Computed values

1. In5I5Cl (C2/m): r2SCAN+rVV10 cell volume per atom 38 Å3/atom
2. Al3GePt2Sc2 (Cm): r²SCAN cell volume per atom 17 Å3/atom